Simulation summary

Formula & Case & Functional & Remark & Br-projected weight of the conduction-band edge [%] & Exchange splitting of the conduction band minimum (minority minus majority spin) [eV] \\
\hline
hexagonal 2H-MoS2 (P63/mmc) with S sites 2.08% occupied by Br (7.7×10²⁰ dopants/cm³) & bulk layered crystal, periodic array of neutral dopants, at the undoped r2SCAN+rVV10 lattice, site symmetry 3m, no spin-orbit coupling & LAK on r2SCAN+rVV10 geometries & not checked against measurements; another form is close in energy, and other methods may prefer it & 1.5 & 0.062 \\